Calculated properties

Q: What does HSE06 (partly with r2SCAN force constants) + T-matrix and Boltzmann transport give for a substitutional Ta impurity at the C site (Ta_C) in 4H-silicon carbide [No. 186] (4H crystal, defect of charge +1, Ta sitting off the k-type C lattice site, carrier-phonon scattering omitted, orientation-averaged) (remark: the same calculation in r2SCAN missed its lab check on dopants that give free carriers; the defect's scattering is probably a little low; from a small supercell, whose images affect the defect strongly)?
A: The defect density required to reduce the lattice thermal conductivity by 10% at 300 K is 7e+17 cm⁻³ and the defect density required to reduce the lattice thermal conductivity by 50% at 300 K is 1.6e+19 cm⁻³.

Q: What does r2SCAN+rVV10 give for a shorted capacitor of tetragonal (P4mm) PbTiO3 (001) between SrO-ended SrRuO3(001) electrodes (17 cation planes thick, ending in TiO2, cubic perovskite SrRuO3 strained to fit the film, abrupt single-domain model, at the interface that the polarization points toward) (remark: not checked against measurements)?
A: The number of contacts per unit area between film Ti and electrode O atoms is 6.6 per nm², the shortest distance from a film titanium atom to an electrode oxygen atom is 1.83 Å, the average length of interfacial contacts between Ti atoms of the film and O atoms of the electrode is 1.83 Å, the number of contacts per unit area between film O and electrode Sr atoms is 26.6 per nm², the shortest distance from a film oxygen atom to an electrode strontium atom is 2.90 Å and the average length of interfacial contacts between O atoms of the film and Sr atoms of the electrode is 2.90 Å.

Task: estimate the HSE06 hybrid DFT result for polar o-ZrO2 with 18.8% of the cations replaced by Lu and 4.69% of the O sites left vacant as compensation (no applied stress, one SQS realization with cell contents Zr26Lu6O61) (remark: the polar phase is strongly distorted).
Answer: average clamped static dielectric constant 28.2, ε_11^S (static, a = long axis) 22.9, ε_22^S (static) 25.7 and static relative permittivity ε_r along the polar c-axis at constant strain 36.0

Q: What does r2SCAN+rVV10 give for the removal of one surface atom as SiH4(g) on initially bare NiSi(010), in the setting Pnma, whose b is the shortest axis, after adsorbing 3.5 H per nm² (1.13 nm² cell) (remark: not checked against measurements; an upper bound; the starting surface has a lower form)?
A: The energy of removal at the most favourable site found, using surface ligands where any are needed is 3.88 eV.

Q: What does r2SCAN molecular dynamics give for the recoil ejection of Cl from the surface of initially clean Cu(111) with 1.5 Cl atoms added per nm² (0.66 nm² slab at 0 K, outermost Cl launched along the outward normal, 3 bonds to substrate Cu) (remark: this method missed its lab check on differences between elements' cohesive energies; from the kinematics of one elastic head-on hit from behind, so not a sputtering threshold)?
A: The minimum He projectile energy E_min for the threshold recoil is 9.80 eV, the minimum Ne projectile energy E_min for the threshold recoil is 3.86 eV, the minimum Ar projectile energy E_min for the threshold recoil is 3.59 eV, the minimum Kr projectile energy E_min for the threshold recoil is 4.28 eV, the minimum Xe projectile energy E_min for the threshold recoil is 5.34 eV and the minimum electron kinetic energy needed to reach the recoil threshold is 54.8 keV.

Task: estimate the HSE06 on r2SCAN geometries result for a Ga atom (bonded to 5 O; 3.99 Å from the defect) at interstitial H (charge -1; as a hydroxyl; nearest metals Zn at 2.3 Å, Zn at 2.5 Å, Zn at 2.6 Å, In at 2.9 Å and Zn at 2.9 Å) in amorphous In-Ga-Zn oxide (In:Ga:Zn = 1:1:2) (remark: such values missed their lab check; a learned potential made the glass; it may ionize in a larger cell; metals trap two of the electrons, and in HSE06 such forms are almost never as stable as charge +1; includes a lasting rearrangement of the glass).
Answer: NQCC C_Q for Ga-71 -23.1 MHz

Q: What does ωB97M-V/SMD//B3LYP-D4 give for the aqueous cleavage of the Si-Si bond of Si(OSiH3)3-SiH3 (a cluster model of silicon under its native oxide) by water (microsolvated by 3 additional waters, in pure water, associative channel) (remark: this method missed its lab check)?
A: The electronic energy of the third intermediate relative to the separated reactants (with the bond broken and a new group on the center) is 30.0 kJ/mol, the electronic energy of the fourth transition state relative to the separated reactants (2 H transfers) is 30.5 kJ/mol and the ΔE_elec of the product complex vs. separated reactants is -143.8 kJ/mol.

Q: What does r2SCAN meta-GGA give for the superlattice intrinsic stacking fault on (111) in Cu3Au [No. 221] (translation vector 1/3[-1-12], at a constant stress giving 3% elongation along the plane normal, with the work against it counted) (remark: rough)?
A: The excess volume per unit fault area, ΔV/A is 0.03 Å.

Q: What does HISS give for V_O+2H near the interface of a-SiO2 on a-InGaZnO4 (model 2) (1.7 Å from interface 1 on the amorphous SiO2 side) (remark: one site in one model; includes a wider rearrangement of the stack; the passivant doesn't stay bonded at the defect; its depth differs with its charge; not checked against measurements)?
A: The total detachment energy of 2 H to free atoms at unchanged charge state +2 is 5.84 eV.

Q: What does PBE0-D3(BJ) give for the gas-phase reaction IrCp(CO)(py) → IrCp(CO) + pyridine (py: pyridine)?
A: The initial-state Ir-N bond length for the ligand that is lost is 2.044 Å, the summed Wiberg-Mayer bond order to the departing ligand is 0.51, the compliance-based force constant of the bond that breaks is 211 N/m, the net charge on the dissociating ligand in the undissociated reactant from Bader analysis is 0.06 e and the D_e (frozen fragment geometries) is 204 kJ/mol.

Task: estimate the r2SCAN meta-GGA result for the Mn-Mn pair (Mn on Al's site) in aluminum [No. 225] (108-site supercell, pair separation 4.87 Å, ideal site separation 4.88 Å, 2 common host neighbors, antiparallel spins) (remark: this method missed its lab check on indium's pairs in Cu and Ag; may not be converged with the k-mesh).
Answer: binding energy (positive for attraction) 0.051 eV

Q: What does LAK + Boltzmann transport with a constant mean free path give for LuIrSn [P-62m] (r2SCAN structure) (remark: the same calculation in r2SCAN missed its lab check; a component's sign depends on the scattering that is assumed; so anisotropic that a polycrystal's value can lie far from the mean)?
A: The 295 K ordinary Hall coeff. (low field, B along a, − for electrons, + for holes) is -1.07 ×10⁻¹⁰ m³/C, the ordinary weak-field Hall coefficient at 295 K with the field along the c axis (negative for electron-like carriers) is 14.5 ×10⁻¹⁰ m³/C and the direction-averaged ordinary low-field Hall coefficient R_H at 295 K (negative for electrons) is 4.12 ×10⁻¹⁰ m³/C.